First-principles data

F-43m AlSb(110) covered by P2_1/c MoO2(10-1) was studied in r²SCAN+rVV10 (remark: this method failed a lab check: work of separation), where its ideal work of separation equals 1.27 J m⁻².
Within r²SCAN+rVV10, Pm-3n Nb3Te(111) covered by P-62m Pt2Ge(10-10) is found to have an ideal work of separation of 4.30 J m⁻², a minimum interfacial distance of 2.67 Å and a CPD of 1.51 eV.
Fm-3m NaI(100) on Fm-3m KCl(100) was studied in r²SCAN+rVV10, where its ideal work of separation equals 0.364 J m⁻², its minimum interfacial distance equals 2.98 Å and its dipole potential step across the interface equals 1.36 eV.
I4/mmm SrO2(001) covered by Fm-3m CaS(100) was studied in r²SCAN+rVV10, where its ideal work of separation equals 0.414 J m⁻², its minimum interfacial distance equals 2.53 Å and its dipole potential step across the interface equals 0.327 eV.
Within r²SCAN+rVV10, R-3m B(11-20) covered by Fm-3m Au(110), fit 3 (remark: this method failed a lab check: work of separation) is found to have an ideal work of separation of 2.27 J m⁻².
R-3c CaCO3(10-11) on P63mc ZnO(11-20) was studied in r²SCAN+rVV10, where its ideal work of separation equals 0.797 J m⁻², its minimum interfacial distance equals 1.99 Å and its dipole potential step across the interface equals -0.882 eV.
P-4m2 Si3Ge(110) [diamond structure (100)] covered by Fm-3m CaS(100) was studied in r²SCAN+rVV10, where its ideal work of separation equals 0.761 J m⁻², its minimum interfacial distance equals 2.33 Å and its dipole potential step across the interface equals -2.21 eV.
Fm-3m NaBr(100) on I-42d MgSiAs2(101), fit 2 was studied in r²SCAN+rVV10, where its ideal work of separation equals 0.289 J m⁻², its minimum interfacial distance equals 2.66 Å and its dipole potential step across the interface equals -1.07 eV.
P4_2/ncm AuI(001) covered by P4_2/mnm TiO2(100) was studied in r²SCAN+rVV10, where its ideal work of separation equals 0.190 J m⁻², its minimum interfacial distance equals 3.05 Å and its dipole potential step across the interface equals 0.249 eV.
Fddd RuAl2(001) covered by Fm-3m LiBr(100) was studied in r²SCAN+rVV10, where its ideal work of separation equals 0.410 J m⁻², its minimum interfacial distance equals 2.61 Å and its dipole potential step across the interface equals -1.05 eV.
P2_1/m ZrS3(001) covered by Fm-3m SrF2(111) was studied in r²SCAN+rVV10, where its ideal work of separation equals 0.295 J m⁻², its minimum interfacial distance equals 3.17 Å and its dipole potential step across the interface equals 0.390 eV.
Within r²SCAN+rVV10, P4_2/ncm AuBr(001) covered by Fm-3m NaF(100) is found to have an ideal work of separation of 0.175 J m⁻², a minimum interfacial distance of 3.09 Å and a dipole potential step across the interface of -0.138 eV.
Within r²SCAN+rVV10, P42/mnm TaO2(100) on P-3m1 MgI2(0001), fit 2 (remark: this method failed a lab check: work of separation) is found to have an ideal work of separation of 0.231 J m⁻².
Within r²SCAN+rVV10, I-42d CuInSe2(101) covered by I-42d CuGaSe2(101) is found to have an ideal work of separation of 1.17 J m⁻², a minimum interfacial distance of 2.42 Å and a dipole potential step across the interface of -0.120 eV.
I4_1/a SrAu2O4(110) covered by Fm-3m AgCl(110) was studied in r²SCAN+rVV10, where its ideal work of separation equals 1.48 J m⁻², its minimum interfacial distance equals 2.04 Å and its dipole potential step across the interface equals 0.0619 eV.
Fm-3m BaS(100) covered by Cmcm YGe3(010) was studied in r²SCAN+rVV10 (remark: this method failed a lab check: work of separation), where its ideal work of separation equals 0.700 J m⁻².
C2/c Lu2SiO5(20-1) covered by Fm-3m CaO(100) was studied in r²SCAN+rVV10, where its ideal work of separation equals 0.884 J m⁻², its minimum interfacial distance equals 2.18 Å and its dipole potential step across the interface equals -1.56 eV.
Within r²SCAN+rVV10, Fm-3m Pd(100) covered by Im-3m Ta(110), fit 4 is found to have an ideal work of separation of 5.96 J m⁻², a minimum interfacial distance of 2.58 Å and a CPD of -0.196 eV.
Within r²SCAN+rVV10, R-3m CdCN2(11-20) covered by Fm-3m Na2S(110) is found to have an ideal work of separation of 0.724 J m⁻², a minimum interfacial distance of 2.39 Å and a dipole potential step across the interface of -0.552 eV.
Fm-3m RbH(100) covered by Pm-3m ScPt3(100) was studied in r²SCAN+rVV10 (remark: this method failed a lab check: work of separation), where its ideal work of separation equals 1.22 J m⁻².
Within r²SCAN+rVV10, Fm-3m Pt(111) on Cmcm BaPd(010) is found to have an ideal work of separation of 2.26 J m⁻², a minimum interfacial distance of 2.78 Å and a CPD of 3.67 eV.
Within r²SCAN+rVV10, P-3m1 MgCl2(0001) covered by Fm-3m SrO(100) is found to have an ideal work of separation of 0.230 J m⁻², a minimum interfacial distance of 3.28 Å and a dipole potential step across the interface of 0.229 eV.
P-3m1 Tm2O2S(0001) covered by P-3m1 MgBr2(0001) was studied in r²SCAN+rVV10, where its ideal work of separation equals 0.342 J m⁻², its minimum interfacial distance equals 3.46 Å and its dipole potential step across the interface equals -0.534 eV.
Within r²SCAN+rVV10, Pnma Pd3B(001) covered by Im-3m Ta(110) is found to have an ideal work of separation of 4.38 J m⁻², a minimum interfacial distance of 2.27 Å and a CPD of -0.0225 eV.